{"formula": "the gas-phase dissociative electron attachment e⁻ + Rh(NO) → Rh + NO⁻", "xc": "B2GP-PLYP-D3(BJ)//ωB97X-D3(BJ)", "remark": "not checked against measurements; a ground state's spin is unsure; an atom's spin-orbit lowering may be too small", "thermochemical threshold energy at 0 K [eV]": 3.23}
{"formula": "gas-phase dissociative electron attachment e⁻ + TiCpMe2 → TiMe2 + Cp⁻", "xc": "CCSD(T)//ωB97X-D3(BJ)", "remark": "not checked against measurements", "thermochemical threshold energy at 0 K [eV]": 2.63}
{"formula": "gas-phase dipolar dissociation e⁻ + ScBr → Sc⁺ + Br⁻ + e⁻", "xc": "PBE0-D3(BJ)//ωB97X-D3(BJ)", "remark": "not checked against measurements; a ground state's spin is unsure", "thermochemical threshold energy at 0 K [eV]": 7.16}
{"formula": "gas-phase dissociative electron attachment e⁻ + RuCpH → RuCp + H⁻", "xc": "CCSD(T)//ωB97X-D3(BJ)", "remark": "not checked against measurements; some of this molecule's thresholds have a large triples correction", "thermochemical threshold energy at 0 K [eV]": 2.57}
{"formula": "the gas-phase dissociative electron attachment e⁻ + ZnEt(NCO) → Zn(NCO)⁻ + C2H5", "xc": "PBE0-D3(BJ)//ωB97X-D3(BJ)", "remark": "not checked against measurements", "thermochemical threshold energy at 0 K [eV]": 0.78}
{"formula": "WF3(NH2)⁺ formation from gas-phase WF4(NH2) (e⁻ + WF4(NH2) → WF3(NH2)⁺ + F + 2e⁻)", "xc": "PBE0-D3(BJ)//ωB97X-D3(BJ)", "remark": "not checked against measurements", "thermochemical threshold energy at 0 K [eV]": 12.91}
{"formula": "the gas-phase dissociative electron attachment e⁻ + LuH → Lu + H⁻", "xc": "PBE0-D3(BJ)//ωB97X-D3(BJ)", "remark": "not checked against measurements; includes a large, rough spin-orbit shift; an atom's spin-orbit lowering may be too small", "thermochemical threshold energy at 0 K [eV]": 2.37}
{"formula": "dissociative (e,2e) reaction of gas-phase CrCl3 leading to neutral CrCl2 and the Cl⁺ ion", "xc": "PBE0-D3(BJ)//ωB97X-D3(BJ)", "remark": "not checked against measurements", "thermochemical threshold energy at 0 K [eV]": 15.93}
{"formula": "dissociative (e,2e) reaction of gas-phase AsFCl leading to neutral AsF and the Cl⁺ ion", "xc": "PBE0-D3(BJ)//ωB97X-D3(BJ)", "remark": "not checked against measurements", "thermochemical threshold energy at 0 K [eV]": 16.32}
{"formula": "electron-attachment-induced fragmentation of vapor-phase Ga(GeH3)Cl2 into Ga(GeH3)Cl⁻ and neutral Cl", "xc": "r2SCAN-D4//ωB97X-D3(BJ)", "remark": "not checked against measurements", "thermochemical threshold energy at 0 K [eV]": 1.99}
{"formula": "gas-phase dissociative ionization e⁻ + Si(NEtMe)(OMe)3 → Si(OMe)3⁺ + NEtMe + 2 e⁻", "xc": "ωB97M-V//ωB97X-D3(BJ)", "remark": "not checked against measurements", "thermochemical threshold energy at 0 K [eV]": 10.39}
{"formula": "dissociative (e,2e) reaction of gas-phase PO2F leading to neutral PO2 and the F⁺ ion", "xc": "r2SCAN-D4//ωB97X-D3(BJ)", "remark": "not checked against measurements", "thermochemical threshold energy at 0 K [eV]": 22.55}
{"formula": "electron-attachment-induced fragmentation of vapor-phase WHF4 into WF4⁻ and neutral H", "xc": "ωB97M-V//ωB97X-D3(BJ)", "remark": "not checked against measurements", "thermochemical threshold energy at 0 K [eV]": 0.24}
{"formula": "gas-phase dissociative ionization e⁻ + YCl2(OiPr) → YCl(OiPr) + Cl⁺ + 2 e⁻", "xc": "r2SCAN-D4//ωB97X-D3(BJ)", "remark": "not checked against measurements", "thermochemical threshold energy at 0 K [eV]": 18.31}
{"formula": "gas-phase dissociative electron attachment e⁻ + TiCl2(NEt2) → TiCl(NEt2) + Cl⁻", "xc": "ωB97M-V//ωB97X-D3(BJ)", "remark": "not checked against measurements", "thermochemical threshold energy at 0 K [eV]": 1.16}
{"formula": "gas-phase dissociative ionization e⁻ + BMe2(NSi2H6) → BMe2 + NSi2H6⁺ (rearranged) + 2 e⁻", "xc": "CCSD(T)//ωB97X-D3(BJ)", "remark": "not checked against measurements", "thermochemical threshold energy at 0 K [eV]": 11.59}